{"compound": "C2H⁺ + F + 2e⁻ channel in electron ionization of gaseous C2HF", "system": "parent molecule: fluoroacetylene", "method": "PBE0-D3(BJ)//ωB97X-D3(BJ)", "thermochemical threshold at 0 K [eV]": 17.07}
{"compound": "amorphous In-Ga-Zn oxide (In:Ga:Zn = 1:2:1)", "system": "O atom (bonded to 2 Ga and 1 Zn; 3.37 Å from the defect) at an O vacancy holding one H (charge +1; as H on metal; the missing O was bonded to 1 In and 2 Ga; nearest metals Ga at 1.9 Å, In at 2.0 Å, Ga at 2.9 Å, In at 3.1 Å and Zn at 3.3 Å)", "method": "LAK on r2SCAN geometries", "remark": "such values missed their lab check; a learned potential made the glass; includes a lasting rearrangement of the glass", "NQCC C_Q for ¹⁷O [MHz]": 5.01}